Calculated properties

formula; symmetry; system; functional; remark; result
SiH(CH3)3 adsorbed on Co(0001); -; -; RPBE//rev-vdW-DF2; "the same calculation in rev-vdW-DF2 missed its lab check; some starts fell apart, so it may be short-lived"; "adsorption energy (negative values indicate binding) 0.25 eV; energy of formation from CH4(g), SiH4(g) and H2(g) 1.23 eV"
amorphous Ta2O5 with 4.7 OH per nm²; -; reaction Mo(PhEt)2 → Mo(PhEt)* + PhEt (Mo(PhEt)2 = bis(ethylbenzene)molybdenum), 1.27 nm² cell; optB88-vdW//r2SCAN+rVV10; "r2SCAN+rVV10 missed its lab check on barriers; a lower path may exist; from a constrained structure, not a true saddle; one patch of a glass that a learned potential made; the slab has a lower form"; ETS relative to the separated reactants 0.81 eV
cluster of 2 tungsten atoms on a (100)-oriented Si0.5Ge0.5 substrate whose (2×1) surface is passivated with one H per dimer atom; -; lowest-energy isomer located, incl. any surface reaction; HSE06+D3(BJ)//r2SCAN+rVV10; "the same calculation in r2SCAN+rVV10 missed its lab check; it reacts with the surface, and a lower structure may well be missing"; "−E_form per atom of the adsorbed cluster, relative to isolated adatoms (positive = stable) 1.38 eV; average binding energy per atom of the supported cluster, free-atom reference (positive = bound) 5.39 eV"
gaseous IrI3; -; name: iridium triiodide; ωB97M-V//ωB97X-D3(BJ); "not checked against measurements; a ground state's spin is unsure"; "adiabatic ionization energy (AIE) 8.38 eV; adiabatic EA 3.81 eV"
diruthenium phosphide; No. 62; r2SCAN-optimized geometry with lattice parameters b < a < c; LAK; -; average Fermi velocity 2.27 ×10⁵ m/s
bare (111) face of copper; -; acetic acid adsorbed, surface cell area 0.88 nm²; rev-vdW-DF2//r2SCAN+rVV10; this method missed its lab check on desorption; adsorption energy of the intact molecule, negative when bound -0.47 eV
ZrSi; Cmcm; Zr on Si's site; PBEsol + defect scattering theory; not checked against measurements; Tr(Δρ0)/(3c) (c → 0) 76.8 μΩ cm per at.%
interstitial O at the 104° (2 -3 5)/(-1 0 -1) asymmetric grain boundary in MnP-type NiSi; -; site at rank 1 of 156 in descending stability according to a machine-learned interatomic potential, solute atoms per area 0.79 nm⁻²; GGA-PBEsol; "not checked against measurements; may depend on the cell's size"; segregation energy ΔE_seg from the energetically preferred site in bulk NiSi (negative = attractive) -2.99 eV
hydroxylated α-cristobalite SiO2(101) with 4.9 single silanols per nm²; -; reaction O-H* + SiMe2(NMe2)2 → O-SiMe2(NMe2)* + HNMe2 (first ligand exchange), 1.63 nm² supercell; r2SCAN+rVV10; -; bond distance of the new Si-O bond in the product state 1.69 Å
the 180° domain wall on (010) in polar orthorhombic (Pca21) ZrO2; -; with the tetragonal pattern reversed and the polar layers shifted by half a cell, at +1% biaxial strain across the polar axis; r2SCAN+rVV10; -; "mean bond distance around Zr atoms in the domain interior 2.170 Å; lav(Zr), domain wall 2.172 Å; mean bond length about Zr atoms at the energy maximum along the wall-migration path 2.190 Å"
pseudomorphic Ir on Ta(110); -; -; rev-vdW-DF2; the same calculation in r2SCAN+rVV10 missed its lab check on wetting; "differential formation energy per atom of monolayer 1, unstrained bulk metal reference (wetting if negative) -0.50 eV; formation energy per atom of monolayer 2 relative to the unstrained bulk metal 0.76 eV; formation energy per atom of monolayer 3 relative to the unstrained bulk metal 0.32 eV; energy per unit area to cover the bare substrate with one monolayer taken from the bulk metal -1.05 J/m²; per-atom atomization energy of the first adsorbed monolayer, to free atoms and the bare substrate 8.21 eV; burial energy per atom of the first monolayer, below the substrate's top layer 0.05 eV"
amorphous In-Ga-Zn-O (In:Ga:Zn = 2:1:2); -; "O atom (bonded to 4 In; 3.81 Å from the defect) at an O vacancy (charge 0; the missing O was bonded to 1 In, 1 Ga and 1 Zn; nearest metals Zn at 1.7 Å, In at 1.8 Å, Ga at 2.4 Å, Zn at 2.9 Å and In at 3.2 Å)"; r²SCAN; "such values missed their lab check; a learned potential made the glass"; "¹⁷O quadrupole coupling constant (C_Q) -3.01 MHz; asymmetry ηQ of the quadrupole coupling tensor 0.69"
β-gallium oxide; No. 12; phosphorus at the gallium position, charge +2, at a 4-fold site of Ga, Cs symmetry, local vibrational mode: the highest of 4; PBEsol at r2SCAN's lattice; its lab check passed, but had no case like this; harmonic wavenumber 982 1/cm
elementary step SiH4* → SiH3* + H* on the Si-terminated (210) surface of TiSi (cell with b < c < a); -; -; r2SCAN+rVV10//rev-vdW-DF2; the same calculation in rev-vdW-DF2 missed its lab check; "activation energy (Ea) relative to the adsorbed reactant state 0.32 eV; Ea,app (from the gas-phase reactant) -0.87 eV"
alpha-germanium telluride; -; titanium at the germanium position, at the chemical-potential limit giving the lowest formation energy, Δμ(Ti) = -2.34 eV, Δμ(Ge) = 0 eV (elemental references); r2SCAN+rVV10 with HSE06 band edges; "the defect may not keep this charge in a larger cell; not checked against measurements"; "formation energy at the VBM for charge state -1 2.33 eV; formation energy at the VBM for charge state -3 4.05 eV; formation energy at the VBM for charge state -4 4.95 eV"
gaseous HfCl3(NEt2); -; name: trichloro(diethylamido)hafnium; ωB97X-D3(BJ); -; ZPVE 3.901 eV
rutile TiO2 with 1 Al for Ti and 1 interstitial H in 8 formula units; -; lowest arrangement found, (001) film at -2% biaxial strain, space group P1, the ideal rutile cell's axes a ≤ b, single domain at 0 K and fixed strain; LDA; "the same calculation in r2SCAN+rVV10 missed its lab check; undoped rutile TiO2 comes out much too soft"; "smallest eigenvalue of the static dielectric tensor 61.0; intermediate principal value of the static permittivity tensor 101; largest eigenvalue of the static dielectric tensor 109"
an isolated pair of neutral O and Cu atoms; -; lowest electronic state found, spin-unrestricted; scalar-relativistic r2SCAN; -; net number of unpaired electrons at 1.5 Å 1
gas-phase insertion reaction of SiCl2 with TiF4 giving Ti(SiCl2F)F3; -; -; transition-state theory with Eckart tunneling on r2SCAN-D4//ωB97X-D3(BJ); "the same calculation in ωB97M-V missed its lab check on rates; a lower saddle may exist; may be far slower at low pressure"; "common logarithm of the high-pressure limiting rate coefficient in cm³ molecule⁻¹ s⁻¹ at 100 °C -12.8; common logarithm of the high-pressure limiting rate coefficient in cm³ molecule⁻¹ s⁻¹ at 200 °C -13.1; common logarithm of the high-pressure limiting rate coefficient in cm³ molecule⁻¹ s⁻¹ at 300 °C -13.3; common logarithm of the high-pressure limiting rate coefficient in cm³ molecule⁻¹ s⁻¹ at 400 °C -13.3"
CH3CH2CH3* → CH3CH2CH2* + H* on Co/Si-terminated CoSi(100); -; -; harmonic transition-state theory on r2SCAN+rVV10//rev-vdW-DF2; "the same calculation in rev-vdW-DF2 missed its lab check on barriers; the slab's lower magnetic state isn't used"; "lg(k_fwd/s⁻¹) at 200 °C 5.4; lg(k_fwd/s⁻¹) at 300 °C 6.5; lg(k_fwd/s⁻¹) at 400 °C 7.3; log10 kb (s⁻¹ per site, unit coverages) at 300 °C 6.9; reactive sticking coefficient at 300 °C (log10) -4.1"
Hf0.5Zr0.5O2 (polar orthorhombic, No. 29) doped with V on 6.25% of cation sites and N on 3.12% of anion sites; -; no applied stress, one SQS realization with cell contents Hf15Zr15V2O62N2; r²SCAN; -; "mean static k value at fixed strain 25.7; static k value along the long a-axis at fixed strain 21.6; κ along b (static, fixed strain) 27.6; clamped static relative permittivity along the polar axis c 27.9"
amorphous Ga-Zn mixed oxide with a molar Ga-to-Zn ratio of 1:5; -; "Zn atom (bonded to 4 O; 2.73 Å from the defect) at an O vacancy holding one H (charge -1; as H on metal; the missing O was bonded to 1 Ga and 2 Zn; nearest metals Zn at 1.8 Å, Zn at 2.1 Å, Zn at 2.7 Å, Zn at 2.7 Å and Ga at 2.9 Å)"; r²SCAN; "such values missed their lab check; a learned potential made the glass; metals trap two of the electrons, and in HSE06 such forms are almost never as stable as charge +1"; "⁶⁷Zn C_Q 21.9 MHz; asymmetry ηQ of the quadrupole coupling tensor 0.41"
titanium trialuminide; No. 139; copper diffusion by exchange with a vacancy, on the Al sublattice, in a pair with one Al vacancy; optB86b-vdW on r2SCAN geometries; "not checked against measurements; activation energies built on it missed their lab check"; "activation energy for migration within the (001) plane 1.29 eV; upper-bound activation energy for migration in three dimensions 1.72 eV; peak energy of the highest impurity–vacancy exchange step, measured from the most strongly bound impurity–vacancy pair 1.29 eV"
Ru; P63/mmc; randomly placed P atoms on Ru sites, 6.2 per 100 lattice sites, atoms at rest, averaged over directions; r2SCAN + Kubo-Greenwood on PBEsol geometries; not checked against measurements; "ρ0 52.5 μΩ-cm; specific residual resistivity of the defects ρ0/c 8.4 μΩ cm per % of sites"
HCOO(ads) on O-precovered Mo(110) with an O areal density of 6.2 × 10^14 cm⁻²; -; supercell area of 1.12 nm²; rev-vdW-DF2; -; "shortest O-Mo distance (adsorbate O, surface Mo) 2.16 Å; longest O-C bond length in the adsorbate 1.30 Å; adsorbate C–H bond length 1.10 Å"
bare (110) face of tungsten; -; "reaction [C2H5O]* + HfCp(NMe2)3 → NMe2* + [C2H5O]Hf(C5H5)(NMe2)2 (HfCp(NMe2)3 = (cyclopentadienyl)tris(dimethylamido)hafnium) at a full inhibitor layer of ethanol (bound by EtOH → C2H5O* + ½ H2; 6.7 per nm²), less one molecule per cell,, at a gas pressure of 10 Pa, in a 1.48 nm² simulation cell"; transition-state theory on r2SCAN+rVV10; "not checked against measurements; a structure isn't fully relaxed; from a constrained structure, not a true saddle; the final products' energy is unknown; the reference layer relaxed to a lower form; with estimated vibrations"; "log10 of the net rate per site in s⁻¹ at 150 °C, ignoring competing reactions -43.5; log10 of the net rate per site in s⁻¹ at 250 °C, ignoring competing reactions -36.6; log10 of the net rate per site in s⁻¹ at 350 °C, ignoring competing reactions -31.8"
monoclinic hafnium oxide; No. 14; carbon-fluorine pair (C_{O}–F_{O}), charge 0, spin 1/2, on the O site with 4 Hf at a mean 2.20 Å and the O site with 3 Hf at a mean 2.08 Å, about C1 symmetry, nucleus: Hf with 6 O at 2.06 to 2.25 Å and 1 C at 2.24 Å, 2.24 Å from the atom with the most spin; HSE; "this charge is never the stable one; the isotropic part lacks core polarization"; "smallest-magnitude principal value of the ¹⁷⁷Hf hyperfine tensor 53.1 MHz; ¹⁷⁷Hf A-tensor eigenvalue of intermediate magnitude 53.6 MHz; principal component of A(¹⁷⁷Hf) with the largest absolute value 75.8 MHz"
gas-phase reaction Hf(N(CH3)2)3Cp → Hf(CH3NCH2)(N(CH3)2)Cp + HN(CH3)2; -; -; transition-state theory on r2SCAN-D4//PBE0-D3(BJ) with Lindemann falloff; "the same calculation in ωB97M-V missed its lab check on main-group rates; the saddle lies below the separated products"; upper-limit log10 k (k in s⁻¹) at 300 °C with 100 Pa of N2 as bath gas -1.2
amorphous phase of CaMgSi2O6; -; reaction Mg-O + H2O → Mg-OH + H-O of one molecule with one Mg-O bond, at one 1.97 Å bond picked as typical, with the attacked Mg bonded to 6 O, and the leaving O to 1 Si, 1 Mg and 1 Ca at angles of 101° and 129° to the bond; PBE0-D3(BJ) on r2SCAN+rVV10 geometries; a learned potential made the glass; "calculated electronic gap of the cell at k = 0 before the gas molecule enters 6.39 eV; calculated Γ–Γ gap of the periodic cell at the reactant-complex geometry 6.45 eV"
amorphous In-Zn mixed oxide with a molar In-to-Zn ratio of 1:3; -; "O atom (bonded to 2 In and 1 Zn; to 3 In and 1 Zn without the defect; 2.44 Å from the defect) at an O vacancy holding one H (charge +1; as H on metal; the missing O was bonded to 2 In and 1 Zn; nearest metals Zn at 1.8 Å, In at 2.1 Å, Zn at 2.7 Å, In at 2.7 Å and Zn at 2.9 Å)"; HSE06 on r2SCAN geometries; "such values missed their lab check; a learned potential made the glass; includes a lasting rearrangement of the glass"; ¹⁷O quadrupole coupling constant (C_Q) 4.01 MHz
gas-phase dissociation Nb(OMe)3 → Nb(OMe)2 + OCH3; -; -; B2GP-PLYP-D3(BJ)//ωB97X-D3(BJ); not checked against measurements; 0 K bond dissociation energy 4.21 eV
hydrogen interstitial in a-InGaZnO4; -; +1 charge state, Zn–OH–In hydroxyl, d(Zn–O) = 2.00 Å, d(In–O) = 2.17 Å, d(H···O) = 2.23 Å to the next O; r²SCAN; "a learned potential made the glass; this method's wavenumbers just missed their lab check"; "harmonic O-H stretching frequency 3659 1/cm; O-H bond length 0.970 Å; Bader charge of the hydrogen atom 0.59 e"